| formula | system | theory | remark | result |
|---|---|---|---|---|
| gaseous Ta(NtBu)(NH2)⁻ | doublet, anion of: amido(tert-butylimido)tantalum | ωB97X-D3(BJ) | - | Hirshfeld charge on the Ta atom -0.11 e; Hirshfeld charge on the tert-butylimido ligand -0.59 e; Hirshfeld charge on the amido ligand -0.30 e; Hirshfeld spin population on the Ta atom 1.01; Hirshfeld spin population on the tert-butylimido ligand -0.01; Hirshfeld spin population on the amido ligand 0.01 |
| gaseous TaCl(NMe2)⁻ | triplet, anion of: chloro(dimethylamido)tantalum | ωB97X-D3(BJ) | a ground state's spin is unsure | Hirshfeld charge on the Ta atom -0.26 e; Hirshfeld charge on the Cl atom -0.37 e; Hirshfeld charge on the dimethylamido ligand -0.38 e; Hirshfeld spin population on the Ta atom 1.96; Hirshfeld spin population on the Cl atom 0.02; Hirshfeld spin population on the dimethylamido ligand 0.02 |
| gaseous TaCl3I | name: trichloroiodotantalum | ωB97X-D3(BJ) | - | Hirshfeld charge on the Ta atom 0.48 e; Hirshfeld charge on each Cl atom -0.13 e; Hirshfeld charge on the I atom -0.08 e; Hirshfeld spin population on the Ta atom 0.77; Hirshfeld spin population on each Cl atom 0.05; Hirshfeld spin population on the I atom 0.07 |
| gaseous TaCl5(NHMe2)⁻ | doublet, anion of: pentachloro(dimethylamine)tantalum | ωB97X-D3(BJ) | - | Hirshfeld charge on the Ta atom 0.40 e; least positive Hirshfeld charge on one Cl atom -0.33 e; most positive Hirshfeld charge on one Cl atom -0.24 e; Hirshfeld charge on the dimethylamine ligand 0.07 e; Hirshfeld spin population on the Ta atom 0.77; lowest Hirshfeld spin population on one Cl atom 0.00 |